Simulation summary

ZnO (zinc oxide) in F4̄3m, -1.5% biaxial strain parallel to (111) by LDA (VWN) => hole mass (harmonic mean over directions) 0.389 m_e; vs experiment: unstrained ZnO (P63mc): hole mass 0.59 m_e (overall value)
K3Na3Cu6As4 in Cm, -2.25% biaxial strain in the (001) plane, other dimensions held by GGA-PBEsol => hole mass (harmonic mean over directions) 0.423 m_e, energy relative to the unstrained cell 5.324 meV/atom, mean in-plane stress, positive in tension -1.754 GPa
Pb₂ZnO₃ in P4mm by rev-vdW-DF2 => hole mass (harmonic mean over directions) 0.805 m_e
Cd2Zn6S6TeSe in Pm, +2% biaxial strain in the (100) plane by GGA-PBEsol => hole mass (harmonic mean over directions) 0.291 m_e, energy relative to the unstrained cell 5.922 meV/atom, mean in-plane stress, positive in tension 2.268 GPa
NaCaBO₃ in C2/c by GGA-PBEsol (remark: doubtful) => hole mass (harmonic mean over directions) 2.078 m_e
ordered In₀.₂₅Ga₀.₇₅Se₀.₇₅S₀.₂₅ in P3m1, under 4.5 GPa pressure by rev-vdW-DF2 => hole mass (harmonic mean over directions) 0.166 m_e
α-cristobalite silica in P4₁2₁2 by PBEsol+D3(BJ) => hole mass (harmonic mean over directions) 1.771 m_e
ordered LiTa₀.₅Nb₀.₅O₃ in R3̄ by mBJ => hole mass (harmonic mean over directions) 2.314 m_e
ordered Sn₀.₅Ge₀.₅Se₀.₅Te₀.₅ in Pm, +3.6% shear deformation between [100] and [010] by GLLB-SC => hole mass (harmonic mean over directions) 0.493 m_e
CdCl₂ (cadmium chloride) in R3̄m by PBE+D3 (remark: doubtful) => hole mass (harmonic mean over directions) 1.380 m_e
ordered PbSnSe₀.₅S₀.₅Te in Pm, -1% biaxial strain parallel to (001) by GGA-PBE (remark: doubtful: the gap is so narrow that the bands may be inverted) => hole mass (harmonic mean over directions) 0.230 m_e
Ga₂AlN₃ in P3m1, under 9 GPa pressure by PW91 => hole mass (harmonic mean over directions) 0.645 m_e